## the gas-phase dissociative electron attachment e⁻ + SO2(OH) → SO(OH) + O⁻
B2GP-PLYP-D3(BJ)//ωB97X-D3(BJ) results
remark: not checked against measurements
thermochemical threshold at 0 K: 2.31 eV

## amorphous InGaZnO4 surface at a coverage of 6.9 OH per nm², O atom (in C6H15O3Si; bonded to C and Si; accepting an H bond from O; one of 2 alike) of the adsorbed product of the step O-H* + Si(OEt)4 → O-Si(OEt)3* + EtOH, θ = 0.86 nm⁻²
HSE06 ΔSCF on r2SCAN+rVV10 geometries results
remark: not checked against measurements; one small patch, and a learned potential made the glass; the surface is metastable, as it has a lower form; the product may have lower forms
O 1s core-level shift (CLS) referenced to O bonded to C and Si in gas-phase tetraethoxysilane: -0.40 eV

## reaction Mo((CH3)3CN)2* → Mo(CH3C(CH2)(CH3)N)((CH3)3CN)* + H* on Mo(111)
rev-vdW-DF2 results
remark: this method puts whole depositions too far uphill
reaction energy with each species adsorbed separately: -0.08 eV

## gas-phase reaction MoCl6 → MoCl5 + Cl
CCSD(T)//PBE0-D3(BJ) results
BDE at 298 K: 112.0 kJ/mol

## β-Si3N4 (0001) facet functionalized with NH2 at 6.0/nm² and NH at 6.0/nm², surface N atom (bonded to 2 Si, and to Si of the adsorbate; 1.3 Å below the adsorbate-free surface's top heavy atom) beside the adsorbed product of the step N-H* + N-SiH(NMe2)2* → (N)2SiH(NMe2)* + HNMe2 (earlier: SiH(NMe2)3 binds at N-H and loses NMe2 as HNMe2), θ = 0.67 nm⁻²
r2SCAN on r2SCAN+rVV10 geometries results
remark: the product may have lower forms
ground-state q_Bader(N): -2.31 e
final-state Bader charge of N, including the core-hole charge: -1.73 e

## H on O's site in a stack of amorphous Al2O3 between TiN(001) electrodes with 5.2 more O per nm², interface 1, 1.8 Å from the electrode's outermost plane, site bonded to 2 Al and 1 Ti, 8.6×10¹³ /cm²
LAK results
remark: one site in one model; only its sign was checked against measurements
shift of the metal/oxide barrier for electrons (positive toward higher effective work function): -0.12 eV

## shorted parallel-plate capacitor made of (0001)-oriented WZ AlN and (111)-oriented, titanium-terminated TiN electrodes, 6-cation-layer monodomain film, abrupt interfaces, NaCl-type TiN strained to match
PBEsol with a finer k-mesh on r2SCAN+rVV10 geometries results
remark: the same calculation in HSE06 missed its lab check; the film is so thin that its interfaces distort its middle; sensitive to spin
conduction-band offset from the electrode Fermi level (P away from the interface): 1.82 eV
n-type SBH (polarization into the interface): 2.06 eV
hole SBH at the interface on the tail side of the polarization vector: 2.41 eV
hole SBH at the interface on the head side of the polarization vector: 2.18 eV

## bare amorphous HfO2 surface, reaction Hf(NMe2)4 → Hf(NMe2)3* + NMe2* (Hf(NMe2)4 = tetrakis(dimethylamido)hafnium), 1.19 nm² surface unit cell
HSE06-D3(BJ)//r2SCAN+rVV10 results
remark: r2SCAN+rVV10 missed its lab check on barriers; one patch of a glass that a learned potential made; other bonds change too
apparent barrier (transition state vs. separated reactants): -3.65 eV

## reaction dmpd* → CH3C(CH)CHC(CH2)CH3* + H* on Ru(0001), dmpd: 2,4-dimethylpentadienyl
RPBE//rev-vdW-DF2 results
activation energy from the adsorbed reactant: 0.35 eV

## the reaction cyclo[CH(SiH)CHCHCHCH]* → (Cp)* + SiH* on Si-terminated hexagonal MoSi2(10-11)
harmonic transition-state theory on RPBE//rev-vdW-DF2 results
log₁₀ of the forward rate constant kf (s⁻¹) at 200 °C: 5.3
log₁₀ of the forward rate constant kf (s⁻¹) at 300 °C: 6.8
log₁₀ of the forward rate constant kf (s⁻¹) at 400 °C: 7.8
log10 of the backward rate constant in site⁻¹ s⁻¹ at 300 °C and unit coverages: 6.6

## amorphous phase of In-Ga-Zn-O with 5:1:6 cation stoichiometry, O atom (bonded to 3 In at 2.05 to 2.14 Å), no defects, quench #2
r2SCAN results
remark: such values missed their lab check; a learned potential made the glass
¹⁷O quadrupolar coupling constant C_Q: 3.41 MHz
ηQ: 0.54

## substrate-free ZrO2 film 6 cation layers thick, cut parallel to the (110) plane of the tetragonal P42/nmc crystal, Miller indices referred to a 3.6 × 3.6 × 5.2 Å cell, NH substituted for O, 2 per 26 Å² surface cell on each side
r2SCAN+rVV10 results
remark: the same calculation in HSE06 missed its lab check; it may have no barrier to the lower form; sensitive to the arrangement of H; only metastable; the k-mesh can miss a band edge
E_vac − E_VBM(bulk) averaged over both surfaces: 6.19 eV

## CsCl-type RuAl Σ3 (111)[1-10] symmetric tilt boundary with Cl replacing Al, areal solute density 1.62 atoms/nm²
r2SCAN + Landauer transport results
remark: this method missed its lab check on pure metals' clean boundaries; may not be converged
additional specific resistance due to the solute: 0.040 fΩ m²
areal resistance: 1.55 fΩ m²
mean electron reflection probability: 68.2 %
Landauer conductance per unit area: 0.4413 ×10¹⁵ S/m²

## amorphous SiO2 with 4.1 OH per nm², TaCl5 adsorbed, 1.45 nm² cell
ωB97M-V//r2SCAN+rVV10 results
remark: not checked against measurements; one patch of a glass that a learned potential made; the slab has a lower form
molecular adsorption energy, E(surface + molecule) − E(surface) − E(molecule): -1.25 eV

## gas-phase electron-impact dissociative ionization e + SiCl2(OH)2 → SiCl(OH)2⁺ + Cl + 2e
B2GP-PLYP-D3(BJ)//ωB97X-D3(BJ) results
remark: not checked against measurements
thermochemical threshold at 0 K: 11.95 eV

## the gas-phase reaction Al(EtCp) → AlH + cyclo[C(CHCH3)CHCHCHCH]
ωB97M(2)//PBE0-D3(BJ) results
remark: the same calculation in ωB97M-V missed its lab check on main-group barriers; the saddle lies below the separated products
activation enthalpy ΔH‡ at 298 K, one step: 231.0 kJ/mol

## aqueous cleavage of the Si-O bond of Si(OH)3-OH by HF2⁻ with NH4⁺, 1 M pre-complexed etchant, +3 explicit H2O, associative route
PBE0-D3(BJ)/SMD//B3LYP-D4 results
remark: this method missed its lab check
Gibbs free energy of activation ΔG‡ at 25 °C for the greatest climb from the reactants or any previously reached minimum: 46.8 kJ/mol
per-bond log10 TST rate (rate in s⁻¹) for 1 M preassociated etchant at T = 25 °C: 4.6

## a-Al2O3 with a surface OH coverage of 7.2 per nm², reaction O-H* + MoCl5 → O-MoCl4* + HCl at a full inhibitor layer of methanesulfonic acid (bound by MeSO3H + OH* → CH3SO3* + H2O; 3.6 per nm²), less one molecule per cell,, 1.11 nm² surface unit cell
rev-vdW-DF2//r2SCAN+rVV10 results
remark: not checked against measurements; one patch of a glass that a learned potential made; the slab has a lower form
apparent barrier (transition state vs. separated reactants): -0.15 eV
Ea from the adsorbed state: 0.76 eV
change in transition-state energy on inhibition, inhibited minus uninhibited, most favourable site on each surface: 0.87 eV
reaction energy from the separated reactants to the separated products: -0.49 eV

## the reaction CH3O* → CH3* + O* on Cu(111)
r2SCAN+rVV10//rev-vdW-DF2 results
remark: not checked against measurements
reaction energy with each species adsorbed separately: 0.39 eV

## I in place of one Nb atom in the top plane of the Nb(110) surface, I relaxes off the site
rev-vdW-DF2 results
remark: this method missed its lab check on pure metals
energy to replace one niobium atom with iodine, referred to gaseous HI less half a molecule of H2 and to solid niobium: -1.75 eV
energy change on moving the impurity to this site from an equivalent site 4.6 Å below the surface: -2.60 eV

## loss of one F atom from adsorbed AlF2 to the Al/Ni-terminated NiAl(110) surface, leaving AlF* and F*
harmonic transition-state theory on rev-vdW-DF2 results
remark: this method missed its lab check on barriers
log₁₀ of the forward rate constant kf (s⁻¹) at 200 °C: 4.5
log₁₀ of the forward rate constant kf (s⁻¹) at 300 °C: 6.0
log₁₀ of the forward rate constant kf (s⁻¹) at 400 °C: 7.1
log10 of the backward rate constant in site⁻¹ s⁻¹ at 300 °C and unit coverages: 12.4

## initially bare Al(111), after adsorbing 21.8 H per nm², 0.83 nm² cell
r2SCAN+rVV10 results
remark: a rebuilt layer, which a real surface needn't reach
mean net Bader charge before modification, lifted surface Al atoms bonded to 6 added H atoms: 0.01 e
average Bader charge after modification on lifted surface Al bonded to 6 added H: 2.35 e
initial (pre-modification) average length of the surviving Al–Al back bonds of a lifted surface Al that gains 6 H from the added atoms: 2.820 Å
final (post-modification) average length of the surviving Al–Al back bonds of a lifted surface Al that has gained 6 H from the added atoms: 3.070 Å

## amorphous phase of In-Ga-Zn-O with 3:1:2 cation stoichiometry, In atom (bonded to 5 O; 2.96 Å from the defect) at interstitial H (charge +1; as a hydroxyl; nearest metals Zn at 2.3 Å, Zn at 2.3 Å, In at 2.6 Å, In at 2.9 Å and In at 3.0 Å)
LAK on r2SCAN geometries results
remark: such values missed their lab check, which had only other elements; a learned potential made the glass
C_Q(¹¹⁵In): -402 MHz

## gaseous AlCl2(dmae), name: dichloro(2-dimethylaminoethoxo)aluminium
ωB97M-V//ωB97X-D3(BJ) results
cation relaxation energy (E_relaxed − E_neutral geometry): -0.58 eV

## SiHCl3 adsorbate on the clean (110) surface of tungsten, coverage 0.88 per nm², reacted: split into SiHCl2 (on W) and Cl (on W), 1 Si-Cl bond opened
vdW-DF2 results
remark: the same calculation in r2SCAN+rVV10 missed its lab check; other products may be lower
energy change on reactive adsorption of the gas-phase molecule (negative if exothermic): -2.16 eV

## amorphous Si2N2O, one Kr atom
rev-vdW-DF2 on r2SCAN+rVV10 geometries results
remark: not checked against measurements; a learned potential made the glass; in some cells counted from a lower form of the glass
solution energy at the most stable site (relative to the free gas, negative if bound, median of 5 cells): 0.67 eV

## bare cubic TaN(100), distorted, reaction MoF6 → MoF5* + F*, 1.54 nm² surface unit cell
RPBE//r2SCAN+rVV10 results
remark: not checked against measurements; its electronic state is in doubt; the ideal slab's distortion is peculiar to this cell
energy of the adsorbed products relative to the separated reactants: -5.65 eV

## CH2F2 adsorbed on Si0.5Ge0.5(100)-(2×1), with one H on each dimer atom, coverage 0.82 per nm², intact
r2SCAN+rVV10 results
remark: one random arrangement of the alloy
q_ads (Bader, net): -0.03 e
adsorbate-induced shift of the vacuum level: -0.19 eV

## hcp Os (22-41)[1-100] symmetric tilt boundary
r2SCAN results
shortest Os-Os contact: 2.47 Å

## gas-phase reaction Y(OtBu)3 + NH3 → Y(NH2)(OtBu)2 + tBuOH
ωB97M-V//PBE0-D3(BJ) results
remark: not checked against measurements
enthalpy of reaction at 298 K: 80.8 kJ/mol
ΔrG (298 K, 1 bar): 74 kJ/mol
ΔrG (500 K, 1 bar): 66 kJ/mol
ΔrG (700 K, 1 bar): 58 kJ/mol

## diamond cubic silicon, Ga–Ga complex (Ga_Si–Ga_Si), ground-state configuration in each charge state
HSE06 results
Fermi level above EV at which the stable charge state changes between 0 and -1, for a hydrostatic volume change of -1.5%: 0.533 eV
Fermi level above EV at which the stable charge state changes between 0 and -1, for a hydrostatic volume change of +1.5%: 0.577 eV
(0/-1) transition level above the valence band maximum under -2% biaxial (001) in-plane strain, for the lowest-energy orientation: 0.453 eV
(0/-1) transition level above the valence band maximum under +2% biaxial (001) in-plane strain, for the lowest-energy orientation: 0.442 eV
(0/-1) charge transition level above the VBM at -1% strain under uniaxial stress along [110], most favorable defect orientation: 0.492 eV
(0/-1) charge transition level above the VBM at +1% strain under uniaxial stress along [110], most favorable defect orientation: 0.536 eV

## gaseous InH2(NiPr2), name: (diisopropylamido)dihydridoindium
ωB97M-V without VV10//ωB97X-D3(BJ) results
remark: not checked against measurements
rotationally averaged electronic polarisability in the static limit: 18.3 Å^3